When the gas-phase ligand-exchange reaction Hf(CH₃O)₄ + AlH₃ → HfH(CH₃O)₃ + AlH₂(CH₃O) is calculated with ωB97X-D3(BJ), the Hf–O bond distance (reacting bond, first reactant) is 1.93 Å, the Mayer bond order of the reacting Hf-O bond in the first reactant is 0.98, the Hirshfeld charge q_Hf in reactant 1 is 0.88 e, the reacting Al-H bond distance in reactant 2 is 1.59 Å, the MBO of the reacting Al–H bond in reactant 2 is 0.95 and the Hirshfeld charge at the Al center of the second reactant is 0.49 e.
We ran ωB97X-D3(BJ) on the gas-phase reaction HfI4 + Si(OCH3)(OSiH3)3 → Hf(CH3O)I3 + SiI(OSiH3)3 (second reactant: a molecular model of a methoxy group; surface modeled: silica) and found that its Hf-O distance (new bond, first product) is 1.87 Å, its Mayer bond order between the newly bonded Hf and O atoms in the first product is 1.21, its charge on Hf in the first product from Hirshfeld population analysis is 0.52 e, its distance between the newly bonded Si and I atoms in the second product is 2.43 Å, its BO_Mayer(Si–I) of the new bond in product 2 is 1.07 and its Hirshfeld (stockholder) charge on the reaction-centre Si of the second product is 0.53 e.
When the first intermediate in the aqueous cleavage of the Hf-O bond of Hf(OH)3-OHf(OH)3 (a cluster model of HfO2) by acetic acid (3 further explicit waters, etchant at 1 mol/L, a path on which the metal first binds the new group; at this point: with the bond whole and a new group other than water on the metal) is calculated with B3LYP-D4/C-PCM, the Hf–O(leaving group) distance is 2.183 Å.
When the gas-phase reaction Hf(N(CH3)2)3Cp + SiH3OH → Hf(N(CH3)2)3(OSiH3) + CpH (second reactant: a molecular model of a lone silanol, in its smallest model; surface modeled: silica) is calculated with ωB97X-D3(BJ), the Hf-O distance (new bond, first product) is 1.98 Å, the Mayer bond order between the newly bonded Hf and O atoms in the first product is 0.93, the charge on Hf in the first product from Hirshfeld population analysis is 0.75 e, the distance between the newly bonded H and C atoms in the second product is 1.11 Å and the BO_Mayer(H–C) of the new bond in product 2 is 0.92.
We ran ωB97X-D3(BJ) on gaseous Hf(O)H (name: hydridooxohafnium) and found that its Hf-O internuclear distance is 1.735 Å, its Hf-H internuclear distance is 1.864 Å and its θ(H–Hf–O) is 107 °.
When the gas-phase reaction Hf(CH3O)3Cp + SiH3OH → Hf(OSiH3)(CH3O)2Cp + CH3OH (second reactant: a molecular model of a lone silanol, in its smallest model; surface modeled: silica) is calculated with ωB97X-D3(BJ), the Hf–O bond distance (reacting bond, first reactant) is 1.94 Å, the Mayer bond order of the reacting Hf-O bond in the first reactant is 1.02, the Hirshfeld charge q_Hf in reactant 1 is 0.73 e, the reacting H-O bond distance in reactant 2 is 0.96 Å and the MBO of the reacting H–O bond in reactant 2 is 0.94.
We ran ωB97X-D3(BJ) on gaseous Hf(OtBu)3⁻ (singlet, anion of: tris(tert-butoxo)hafnium) and found that its central atom–ligand distance d(Hf–O) is 1.958 Å and its O–Hf–O valence angle is 120 °.
We ran B3LYP-D4/C-PCM on the intermediate in the aqueous cleavage of the Hf-O bond of Hf(OH)3-OZr(OH)3 (a cluster model of doped or mixed HfO2) by HCl (3 further explicit waters, etchant at 1 mol/L, its parts already together, a path on which the metal first binds the new group; at this point: with the bond whole and a new group other than water on the metal) and found that its Hf–O(leaving group) distance is 2.193 Å, its new-bond length d(Hf–Cl) is 2.578 Å and its angle between the newly formed bond and the leaving-group bond is 86 °.
We ran B3LYP-D4/C-PCM on the second transition state in the aqueous cleavage of the Hf-O bond of Hf(OH)3-OHf(OH)3 (a cluster model of HfO2) by HCl (3 further explicit waters, etchant at 1 mol/L, its parts already together, a path on which the metal first binds the new group; at this point: Hf-O breaks) and found that its Hf–O(leaving group) distance is 3.045 Å and its imag. freq. (abs. value) is 95 cm-1.
When the reactant complex of the gas-phase reaction Hf(CH3O)3Cp + HOSiH2OSiH2OH → Hf(OSiH2OSiH2OH)(CH3O)2Cp + CH3OH (singlet; path: direct proton transfer from the second OH; second reactant: a molecular model of a pair of neighbouring silanols; surface modeled: silica) is calculated with ωB97X-D3(BJ), the Hf-O internuclear distance for the bond broken in going from reactants to products is 2.01 Å, the Mayer bond order of the Hf–O bond broken in the reaction is 0.86, the H-O internuclear distance for the bond broken in going from reactants to products is 0.98 Å, the Hf–O distance (bond formed in the reaction) is 2.23 Å, the Mayer bond order of the Hf–O bond formed in the reaction is 0.39 and the H–O bond length (shorter bond formed by the reaction) is 1.83 Å.
We ran ωB97X-D3(BJ) on gaseous HfOF⁻ (singlet, anion of: fluorooxohafnium) and found that its Hf-O internuclear distance is 1.778 Å, its Hf-F internuclear distance is 1.969 Å and its θ(F–Hf–O) is 114 °.
When the gas-phase reaction HfCl4 + C6H5OH → Hf(OC6H5)Cl3 + HCl (second reactant: a molecular model of a phenolic hydroxyl; surface modeled: an oxidised carbon mask, or a resist) is calculated with ωB97X-D3(BJ), the Hf-O distance (new bond, first product) is 1.89 Å, the Mayer bond order between the newly bonded Hf and O atoms in the first product is 1.10, the charge on Hf in the first product from Hirshfeld population analysis is 0.72 e, the distance between the newly bonded H and Cl atoms in the second product is 1.28 Å and the BO_Mayer(H–Cl) of the new bond in product 2 is 0.99.